Simulation summary

| Compound | Symmetry | Functional | Result |
|---|---|---|---|
| WMoNiRu | Pmmm, no. 47 | r2SCAN meta-GGA | absorption of a small sphere in water (400 to 700 nm) 7.8 μm²/μm³; absorption of a small sphere in water (700 to 1350 nm) 3.2 μm²/μm³ |
| SrAgAu2Ge | Imm2, no. 44 | r2SCAN meta-GGA | states at the Fermi level per eV per atom of its element (Sr 4d) 0.38; states at the Fermi level per eV per atom of its element (Ag 4d) 0.070; states at the Fermi level per eV per atom of its element (Au 5d) 0.11; states at the Fermi level per eV per atom of its element (Ge 4s) 0.055; states at the Fermi level per eV per atom of its element (Ge 4p) 0.75 |
| AgBi2TaO6 | P2_1/c, no. 14 | r2SCAN meta-GGA | gap slope with pressure -23.5 meV/GPa; calculated gap slope with log volume 1.57 eV; calculated least direct gap slope with log volume 1.93 eV; hydrostatic bulk modulus 66.7 GPa |
| half-Heusler VCoSb | - | r2SCAN meta-GGA | nearest neighbours (Co–Sb) 2.52 Å; nearest neighbours (V–Co) 2.52 Å |
| Y5Sc3Se8 | R-3m, no. 166 | r2SCAN meta-GGA | states at the Fermi level 0.53 per eV per atom |
| Ir2MnAl | P4/mmm, no. 123 | r2SCAN meta-GGA | sizes of spin moments (with spin-orbit coupling, Mn) 3.62 μB |
| SmCo4B | P6/mmm | r2SCAN meta-GGA | interband ε2 (3 eV) 15; interband ε2 (5 eV) 7.1 |
| Ag3Al | Imm2 | r2SCAN meta-GGA | mean Bader basin volume (Ag) 18.4 Å³; mean Bader basin volume (Al) 11.6 Å³ |
| CuVO4 | Imma, no. 74 | r2SCAN+rVV10 | electron density of states mass 10 m_e; effective density of conduction states at 300 K 8.5e+20 per cm³; distance to the next conduction band 0.39 eV; hole mass 1.9 m_e; hole density of states mass 3.1 m_e; effective density of valence states at 300 K 1.4e+20 per cm³ |
| Mg2IrAu | P4/mmm, no. 123 | r2SCAN meta-GGA | colour CIELAB (L*) 83; colour CIELAB (a*) 0.00; colour CIELAB (b*) 5; colour CIELAB (C*) 5 |
| Y2RhGeSi | C2/m | r2SCAN meta-GGA | nearest neighbours (Rh–Si) 2.41 Å; nearest neighbours (Rh–Ge) 2.69 Å; nearest neighbours (Y–Ge) 2.89 Å; nearest neighbours (Y–Si) 2.93 Å |
| SrCoSi | P4/nmm, no. 129 | r2SCAN+rVV10 | bulk modulus 44 GPa |